According to LDA, a sheet of RhSeI [P21/m] (1 layer) has a heat of formation of -0.5 eV per atom.